Simulation summary

At the HSE06 hybrid DFT level, CdP2Si chalcopyrite shows a calculated band gap of 2.0 eV. In experiments on it, the band gap is 2.2 eV.